| crystal | symmetry | theory | result | expt. |
|---|---|---|---|---|
| strontium molybdenum fluoride SrMoF$_{5}$ | C2/c, no. 15 | r2SCAN+U | minimum Mo–F interatomic distance 2.03 angstrom; minimum Sr–F interatomic distance 2.46 angstrom | - |
| La3RhGa | C2/m | r²SCAN | ρ × λ (worst axis) 27.3 ×10⁻¹⁶ Ω m² | - |
| Rh2PdAl8 | P-1 | r²SCAN | colour parameter L* 75; redness (a*) 1; CIELAB b* 1; chroma C* 2 | - |
| FrScPo$_{2}$ | P6$_{3}$/mmc, no. 194 | r2SCAN+rVV10 | theoretical energy gap 0.93 eV | - |
| KGdPo2 | R-3m | r2SCAN+rVV10 shifted to the HSE06 gap | static refractive index n(0) 2.69; ε$_{∞}$ 7.25; real refractive index (589 nm) 3.28; long-wavelength Δn 0.234; birefringence (λ = 589 nm) 0.595; direct absorption edge (α = 1 μm⁻¹) 1.97 eV | - |
| La-Sc-Pt-Al compound LaSc$_{2}$Pt$_{4}$Al | R-3m, no. 166 | r²SCAN | absolute value of the nuclear quadrupole coupling constant of scandium 21.4 MHz; Sc NQR frequency ν$_{NQR}$ (highest line) 4.59 MHz; V$_{zz}$ at the Al nucleus -0.11 ×10²¹ V/m²; η of the EFG at Al 0.00; absolute value of the nuclear quadrupole coupling constant of aluminum 0.395 MHz; Al NQR frequency ν$_{NQR}$ (highest line) 0.118 MHz | - |
| (ClF$_{2}$)(AsF$_{6}$) (difluorochlorine(III) hexafluoroarsenate) | C2/c, no. 15 | r2SCAN+rVV10 | rigidity modulus 6.6 GPa; modulus of elasticity in tension 17.3 GPa; Poisson coefficient 0.30; density ρ 3.15 g cm⁻³; K 14.3 GPa; A^U 3.0 | (ClF2)(AsF6) (monoclinic): density 2.874 g/cm³ (single crystal, X-ray density, single-crystal X-ray diffraction) |
| RbPuTe2 | P63/mmc | r2SCAN+rVV10 shifted to the HSE06 gap | static refractive index n(0) 2.40; ε$_{∞}$ 5.75; real refractive index (589 nm) 2.78; long-wavelength Δn 0.247; birefringence (λ = 589 nm) 0.584; direct absorption edge (α = 1 μm⁻¹) 2.13 eV | - |